Simulation summary

formula  symmetry  system  method  calculated energy gap [eV]  lab value
Ga0.883In0.117N  P6_3mc, #186  randomly mixed alloy  HSE06  2.76  -
Mg0.067Zn0.933O  P6_3mc, #186  randomly mixed alloy  HSE06  2.68  -
SrMo0.25W0.75O4  I4_1/a, #88  randomly mixed alloy  HSE06  5.48  -
zirconium(IV) molybdate  C2/m, #12  -  r²SCAN+rVV10  3.31  -
Ti0.75V0.25O2  C2/m, #12  randomly mixed alloy  HSE06  2.49  -
Ru0.031Ba0.969O  Fm-3m, #225  randomly mixed alloy  HSE06  1.63  -
dolomite-type SrSn(BO3)2  R-3, #148  -  r2SCAN  4.62  -
Cu2InO4  I4_1/a, #88  -  r2SCAN  0.30  -
Al1.25Ga0.75O3  R-3c, #167  randomly mixed alloy  HSE06  6.35  -
GaN0.979Sb0.021  P63mc  random alloy  HSE06  2.23  -
Ca2IrO4  Cmmm, #65  -  r2SCAN  0.00  -
Sc0.75Al1.25O3  R-3c, #167  randomly mixed alloy  HSE06  6.32  -
Cu3AsS3.583Se0.417  I-42m  random alloy  HSE06  0.60  -
BaSe2F10  C2/c, #15  -  r²SCAN+rVV10  5.26  -
W2Se3S  P-6m2  -  r²SCAN+rVV10  0.61  -
alpha-trimagnesium dinitride  -  -  r2SCAN  2.22  band gap 2.8 eV (anti-bixbyite)